amorphous Sc0.6Si0.4O1.7 deposited on 4H-SiC
functional: r²SCAN with hybrid band edges
remark: a learned potential made the glass
valence band offset (VBO, barrier for holes): 2.50 eV

amorphous Zr0.6Ba0.4O1.6 deposited on 4H-SiC
functional: r²SCAN with hybrid band edges
remark: a learned potential made the glass
valence band offset (VBO, barrier for holes): 2.03 eV